Computed values

Crystal & Case & Functional & Remark & Result \\
\hline
densified amorphous SiO2 & one He atom, at one cell's bottleneck, in a ring of 8 Si and 8 O atoms, centred 1.96 Å from the nearest atom of the undisturbed glass, closest contact He to O 2.23 Å & r2SCAN+rVV10 & not checked against measurements; the glass is a bond-switching model & permeation energy barrier ΔE$_{perm}$ (top of the easiest pathway through the glass, with the free gas as zero) 0.31 eV; energy barrier for diffusion along the easiest path through the glass (highest point minus lowest-energy site) 0.36 eV; zero-point energy (ZPE) correction to the energy barrier for permeation 0.05 eV \\
interstitial O in amorphous In-Zn oxide (In:Zn = 1:3) & at a site where it rests at charge 0 as a peroxide ion, with O bonded to Zn at 1.98 Å, Zn at 2.04 Å, Zn at 2.42 Å, and O bonded to Zn at 1.98 Å, Zn at 2.04 Å & r²SCAN & a learned potential made the glass; not checked against measurements, and a related check on crystals missed; one site in one model & transition level (-2/0) above E$_v$ 0.77 eV \\